DFT results

[PET-OMat-S (machine-learned potential)] tetragonal Bi5Co5V4 (space group No. 82): enthalpy of formation = 0.15 eV/atom
[DFT-PBEsol] tetragonal Cd5TiSc4 (space group No. 123), (110) in-plane biaxial strain of -0.5%: lattice strain perpendicular to the (110) planes = 0.301 %
[DFT-PBEsol] tetragonal Zn6NbHf (space group No. 123) (remark: without LO-TO splitting): top zone-centre optical mode = 232 cm⁻¹
[DFT-r2SCAN] Mn2Co4SiGe (space group P4/mmm): K_0 = 225 GPa
[DFT-r2SCAN] orthorhombic ordered HgS0.2Te0.8 (space group No. 44), (010) in-plane biaxial strain of +1%: longest Hg–X distance (X = first-shell neighbor) = 2.880 Å, lattice strain perpendicular to the (010) planes = -0.876 %
[r2SCAN+D3(BJ)] orthorhombic ZrS5 (space group No. 63): lattice parameter a = 3.504 Å, b lattice parameter = 13.15 Å, lattice parameter c = 11.57 Å, crystal density = 3.135 g/cm3, nearest-neighbor distance averaged over all atoms = 2.305 Å
[PBEsol+DMFT] trigonal MoBaAsO6 (space group No. 163): calculated band gap = 0.00 eV
[PET-OMat-S (machine-learned potential)] rhombohedral CdSiO3 (space group No. 148): elastic tensor component C44 = 32.35 GPa, VRH Poisson's ratio = 0.335, polycrystalline longitudinal sound velocity = 6.475 km/s, shear sound speed (polycrystalline) = 3.224 km/s, Debye characteristic temperature from elastic data = 487.4 K